According to DFT-r2SCAN, BaYAgSe3 (No. 63) (biaxially strained by +1% in the (001) plane) has an energy relative to the unstrained cell of 1.612 meV/atom and a mean in-plane stress, positive in tension of 0.985 GPa. At the DFT-r2SCAN level, Fe5Ge (No. 164) shows a formation energy of -0.06 eV/atom. According to WC, Sr3AsClBr2 (No. 123) (remark: doubtful: it includes the strain energy of another functional's geometry) has a formation energy of -1.98 eV/atom. At the DFT-r2SCAN level, CaAgPb2 (No. 129) shows a formation energy of -0.32 eV/atom.